First-principles data

compound	symmetry	case	theory	cell volume per atom [Å³ per atom]
ZrPtS3Te	P3m1	-	r2SCAN+rVV10	22.7
MgHg2ZnS4	I-42m	-	HSE06	23.5
RbKBaSnI6	R3	-	MACE-MPA-0 (machine-learned potential)	51.6
Sr6Pb2SO	Fm-3m	-	rSCAN	31.8
Hf3RuCd2	P4/mmm	-	PET-OMat-S (machine-learned potential)	20.0
Zr2CoSi2	C2/m	-2% uniaxial strain along [100]	PET-OMat-S (machine-learned potential)	15.9
TiGeO4	Cmmm	pressurized to 5 GPa	rigid-ion Morse (force field)	9.7
Cs2KTl3I6	Cm	-	PBEsol	45.8
Y2Sc3In2N7	R3m	(0001)-plane biaxial strain: -4.5%	r2SCAN+D3(BJ)	11.7
Po3SeS5	P1	-	r2SCAN+D3(BJ)	27.5
LaRhPoO6	P312	-	r²SCAN	14.5
B2 CoAl	Pm-3m	+2% biaxial strain in the (111) plane	AM05	11.6
Ca2PdZn2	Immm	-	N12	21.7
Cr10MnCu	C2/m	-	PBEsol	11.1
Ca3Mg4Ag2La3	Imm2	-	PET-OMAD-S (machine-learned potential)	28.5
In2PAs	R3m	-	PBEsol	26.8
wurtzite MgSe	P63mc	+2.4% biaxial strain in the (10-10) plane	r²SCAN	26.8
NbMo2Ir	Ama2	-	PBEsol	15.6
MgSnO3	Cmcm	-	r2SCAN-L	10.9
Ti2TaSi3	Pmmm	-	r2SCAN-L	14.7
CaCu2Zn3	P6/mmm	-	PBEsol	15.8
Ti5Ru	Cmmm	+3% uniaxial deformation along [100]	r²SCAN	16.5
ZnNi2Ga	P4/mmm	-	WC	11.8
NbCoAg	P6_3/mmc	-	MACE-MPA-0 (machine-learned potential)	15.3